{"compound": "diamond cubic silicon", "space_group": "#227", "system": "B-Au pair (BSi–AuSi), N↑ − N↓ equivalent to 2 μB at q = 0 and 3 μB at q = -1", "method": "r2SCAN", "remark": "the spin is unsure; the pair isn't bound at some charges", "ΔQ (0/-1) [amu^½ Å]": 1.08, "maximum ionic displacement between the 0 and -1 charge states [Å]": 0.06}
{"compound": "HfO2(001) (monoclinic, clean surface)", "system": "surface Hf atom (bonded to 6 O, and to Cl of the adsorbate; 1.1 Å below the adsorbate-free surface's top heavy atom; one of 2 alike) beside intact adsorbed Si2Cl6, coverage = 0.95/nm2", "method": "HSE06 ΔSCF on r2SCAN+rVV10 geometries", "remark": "its lab check passed, but had no case like this; the surface is metastable, as it has a lower form; its calibration, in a metal, may not carry over; at best metastable, as a reacted form is lower; less sure for a transition metal in a compound", "Hf 4f7/2 binding energy (referenced to the vacuum level of the adsorbate-free surface, calibrated to one measured line) [eV]": 22.35}
{"compound": "α-cristobalite SiO2(101) slab bearing 4.9 single silanols (≡Si-OH) per square nanometer of surface", "system": "band of the C-O stretch of O bonded to C and Hf (mixed with the rock of CH3 bonded to C; the higher in wavenumber of 2 such; one mode per cell) at the reacting site after the step O-H* + Hf(OiPr)4 → O-Hf(OiPr)3* + iPrOH, simulation cell of 1.6 nm²", "method": "r2SCAN+rVV10", "remark": "such values missed their lab check in r2SCAN+rVV10; the product may have lower forms", "harmonic vibrational frequency [1/cm]": 1167}